Simulation summary

When cubic PrGaO₃ (praseodymium gallate) (Pm3̄m, #221) is calculated with DFT-PBEsol, the spectral reflectance at 589 nm is 19.76 %, the n(589 nm) is 2.593, the extinction coefficient at 589 nm is 0.124, the n(193 nm) is 2.784 and the extinction coefficient at 193 nm is 1.019.

When AgSn (Cmmm) is calculated with DFT (r2SCAN), the spectral reflectance at 589 nm is 78.45 %, the n(589 nm) is 1.428, the n(193 nm) is 0.658 and the extinction coefficient at 193 nm is 1.668.